r2SCAN+rVV10 predicts that yttrium and titanium co-doped monoclinic ZrO2 (P21/c) on 6.25% and 3.12% of cation sites respectively, with 1.56% of O sites vacant for charge compensation (relaxed lattice parameters and positions (zero stress), one Zr29Y2TiO63 SQS, no configurational averaging) has a lattice angle β of 99.2 deg and a cell volume normalised by the number of cation sites of 35.29 Å^3.